Within r2SCAN+rVV10, a single Zn adatom on Si(100)-(2×1), with one Cl on each dimer atom is found to have a shortest distance to an Cl atom at the transition state of the lowest-barrier hop of 3.13 Å, a height above the topmost atom of the clean surface at the saddle point of the lowest-barrier hop of 0.71 Å, a net atomic charge from Bader analysis at the saddle of the easiest hop of 0.14 e and a magnitude of the Hirshfeld atomic spin population N↑ − N↓ of the adatom at the easiest hop's saddle point of 0.00 μ_B.